Calculated properties

Formula  Space group  Theory  Unscreened Drude plasma frequency ħω_p [eV]  Unscreened plasma energy (minimum over polarisation directions) [eV]  Plasmonic quality factor −ε_1/ε_2 at 633 nm  Solar absorptivity of the opaque material [%]  T_lum (film thickness 10 nm) [%]  Hyperbolic bandwidth [eV]
TiNbPt14  P4/mmm, No. 123  r2SCAN  4.61  3.71  0.41  30  12  0.00